Simulation summary

We ran r2SCAN on Ca<sub>2</sub>CuAg (space group P4/mmm) and found that its nearest-neighbour bond length d(Ca–Cu) is 3.08 angstrom and its nearest-neighbour bond length d(Ca–Ag) is 3.18 angstrom.